First-principles data

m-hafnium(IV) oxide, Na_Hf defect, net spin 1 μB at charge 0 and 0 μB at charge -1, in a metastable form at charge -1
functional: DD-r2SCAN
remark: the host also self-traps holes; such values missed their lab check
vertical emission energy if radiative (hole capture at charge -1): 0.45 eV
vertical photoionization energy (hole release from charge 0): 3.78 eV